{"formula": "cubic GaZnIrSc(110)", "sg": "#216", "xc": "DFT (r2SCAN)", "workfunction [eV]": 4.13}
{"formula": "tetragonal Fe6Ta2C(103)", "sg": "#139", "xc": "DFT (r2SCAN)", "workfunction [eV]": 3.77}
{"formula": "AcNi2Ge", "sg": "R-3m", "case": "(10-17) surface, no spin", "xc": "DFT (r2SCAN)", "workfunction [eV]": 3.07}
{"formula": "orthorhombic MnTiSi(101)", "sg": "#62", "xc": "DFT (r2SCAN)", "workfunction [eV]": 4.01}